Simulation summary

Within r²SCAN+rVV10, HgAl2Te4 [C2/m, No. 12] is found to have a calculated Eg (freestanding monolayer) of 1.77 eV.
Within vdW-DF-cx, niobium diselenide [P63/mmc, No. 194] is found to have a calculated Eg (freestanding monolayer) of 0.00 eV.
Within r²SCAN+rVV10, LiAg2TaTe4 [P-42m, No. 111] is found to have a calculated Eg (freestanding monolayer) of 1.44 eV.
Within rev-vdW-DF2, Li2Ba2LaN3 [P3m1, No. 156] is found to have a calculated Eg (freestanding monolayer) of 0.00 eV.
Within r²SCAN+rVV10, tetragonal bismuth oxyiodide is found to have a calculated Eg (freestanding monolayer) of 1.92 eV.
NbSeCl [P-3m1] was studied in vdW-DF-cx, where its calculated Eg (freestanding monolayer) equals 1.27 eV.
CdInO2Cl [P-3m1, No. 164] was studied in rev-vdW-DF2, where its calculated Eg (freestanding monolayer) equals 0.35 eV.
Within r2SCAN meta-GGA, aluminum oxychloride [Pmmn, No. 59] is found to have a calculated Eg (freestanding monolayer) of 6.90 eV.
thorium tritelluride [P21/m, No. 11] was studied in vdW-DF-cx, where its calculated Eg (freestanding monolayer) equals 0.51 eV.
GaAsTe [Pmc21, No. 26] was studied in rev-vdW-DF2, where its calculated Eg (freestanding monolayer) equals 0.98 eV.
ScSI [P3m1] was studied in DFT (PBE), where its calculated Eg (freestanding monolayer) equals 2.28 eV.
Within r²SCAN+rVV10, 3R-tantalum carbosulfide [R-3m, No. 166] is found to have a calculated Eg (freestanding monolayer) of 0.00 eV.
Na2OH6F6 [P21/c] was studied in r²SCAN+rVV10, where its calculated Eg (freestanding monolayer) equals 7.78 eV.
Within r²SCAN+rVV10, NbOBrF2 [Pc, No. 7] is found to have a calculated Eg (freestanding monolayer) of 1.60 eV.
Within vdW-DF-cx, moncheite (platinum ditelluride) is found to have a calculated Eg (freestanding monolayer) of 0.64 eV.
thallium oxychloride [R-3m, No. 166] was studied in optB86b-vdW, where its calculated Eg (freestanding monolayer) equals 1.11 eV.
Within r²SCAN+rVV10, RhSCl [P63mc, No. 186] is found to have a calculated Eg (freestanding monolayer) of 1.91 eV.
YGaCl [P-3m1, No. 164] was studied in r²SCAN+rVV10, where its calculated Eg (freestanding monolayer) equals 0.00 eV.
TaHS2 [P3m1] was studied in DFT (PBE), where its calculated Eg (freestanding monolayer) equals 0.76 eV.
LiCdI3 [Pm, No. 6] was studied in r²SCAN+rVV10, where its calculated Eg (freestanding monolayer) equals 2.56 eV.
Within r²SCAN+rVV10, Pd2IBrCl2 [P1, No. 1] is found to have a calculated Eg (freestanding monolayer) of 0.82 eV.